| compound | symmetry | system | theory | computed band gap [eV] |
|---|---|---|---|---|
| CsZnScF6 | P312 | - | hybrid DFT (HSE06) | 7.9 |
| ordered Rb0.5Li0.5Br | Immm | under 3 GPa pressure | DD-RSH-CAM | 7.4 |